Simulation summary

## NbTaNa2O6 (R3), +1.5% (0001) biaxial strain
r²SCAN results
lowest zone-center optical phonon frequency (negative if imaginary): 142.0 cm⁻¹

## BiSbTe3 (C2)
SevenNet-l3i5 (machine-learned potential) results
remark: doubtful: it relaxed to a cell whose proportions differ from the given one's by over 8%
lowest zone-center optical phonon frequency (negative if imaginary): 26.54 cm⁻¹

## NaSb (P4/mmm), using the NaPb cell parameters
PBEsol results
lowest zone-center optical phonon frequency (negative if imaginary): 94.73 cm⁻¹

## MoW2Si6 (C222)
LDA results
lowest zone-center optical phonon frequency (negative if imaginary): 157.5 cm⁻¹

## B3 aluminium antimonide, -0.8% strain applied along the [110] axis
PBE+D3(BJ) results
lowest zone-center optical phonon frequency (negative if imaginary): 317.8 cm⁻¹

## MoSSe, sheet
PBE results
lowest zone-center optical phonon frequency (negative if imaginary): 128.5 cm⁻¹

## CaCdMg2O4 (Cm)
SevenNet-0 (machine-learned potential) results
lowest zone-center optical phonon frequency (negative if imaginary): 89.28 cm⁻¹

## hexagonal cadmium(II) telluride (P6_3mc)
PET-MAD-S 1.6+D3(BJ) (machine-learned potential) results
lowest zone-center optical phonon frequency (negative if imaginary): 28.30 cm⁻¹

## AlBiPAs (P3m1)
PBE results
lowest zone-center optical phonon frequency (negative if imaginary): 40.53 cm⁻¹

## Ge2Si (I-4m2)
PBEsol results
lowest zone-center optical phonon frequency (negative if imaginary): 78.57 cm⁻¹

## WSeTe (P-3m1)
rev-vdW-DF2 results
lowest zone-center optical phonon frequency (negative if imaginary): 22.73 cm⁻¹

## HfSe2, sheet
r²SCAN results
lowest zone-center optical phonon frequency (negative if imaginary): 101.5 cm⁻¹

## 4H-germanium, shear strain of +1.8% between the [1-100] and [11-20] directions
PET-MAD-S 1.6 (machine-learned potential) results
lowest zone-center optical phonon frequency (negative if imaginary): 47.76 cm⁻¹

## PtS2 (P-3m1), -1.6% biaxial strain in the (0001) plane
PBE+D3(BJ) results
lowest zone-center optical phonon frequency (negative if imaginary): 299.0 cm⁻¹

## SnHfS2Se2 (P2/m)
rev-vdW-DF2 results
lowest zone-center optical phonon frequency (negative if imaginary): 36.81 cm⁻¹

## NaLiTe (P4/nmm)
PBE+SOC results
lowest zone-center optical phonon frequency (negative if imaginary): 68.88 cm⁻¹